Calculated properties

Compound & System & Method & Remark & Binding energy (positive if bound) relative to interstitial F 6.1 Å into the amorphous InGaZn4O7 (Fermi level at the VBM of amorphous InGaZn4O7) [eV] & Binding energy (positive if bound) relative to interstitial F 6.1 Å into the amorphous InGaZn4O7 (Fermi level at mid-gap of amorphous InGaZn4O7) [eV] & Binding energy (positive if bound) relative to interstitial F 6.1 Å into the amorphous InGaZn4O7 (Fermi level at the CBM of amorphous InGaZn4O7) [eV] \\
\hline
an O vacancy with added F near the interface of amorphous HfO2 on amorphous InGaZn4O7 & 1.8 Å into the amorphous InGaZn4O7 from interface 1 & HSE & one site in one model; a lower structure may be missing; not checked against measurements & 0.96 & 0.96 & 0.96 \\